formula & system & theory & remark & reaction energy for chemisorption from the gas, with reaction at the surface (negative = exothermic) [eV] \\
\hline
AlEt3 adsorbed on hydroxylated bixbyite In2O3(111), with 3.4 bridging OH per nm² & coverage 0.56 per nm², reacted: split into AlC4H10 (on O) and C2H5 (on O), 1 Al-C bond opened & rev-vdW-DF2//r2SCAN+rVV10 & not checked against measurements; electrons probably enter the slab's conduction band, so it's sensitive to the cell and method; counts from the monomer, though the vapour can be largely dimers; other products may be lower & -3.23 \\